{"compound": "interstitial C at an asymmetric Σ75 (3 -4 0)/(2 -11 10) GB in fcc Rh, 52.2°", "system": "number 2 of 141 candidate sites, most stable first, ranked by a machine-learned force field, solute areal density 0.92 nm⁻²", "method": "PBEsol + Landauer transport", "remark": "the same calculation in r2SCAN missed its lab check on pure metals' clean boundaries", "specific resistance added to the clean boundary's [fΩ m²]": 0.019, "specific resistance [fΩ m²]": 0.442, "mean electron reflection probability (incident from the (3 -4 0) grain) [%]": 50.8, "mean electron reflection probability (incident from the (2 -11 10) grain) [%]": 50.3, "Landauer conductance per area [×10¹⁵ S/m²]": 1.144}
{"compound": "C2H4 on partially silylated alpha-cristobalite SiO2(101) with 2.4 OSiMe3 and 2.4 OH per nm²", "system": "undissociated, 0.61 molecules/nm²", "method": "ωB97M-V//r2SCAN+rVV10", "remark": "not checked against measurements; one of several forms of this termination", "adsorption energy (negative if bound) [eV]": -0.36}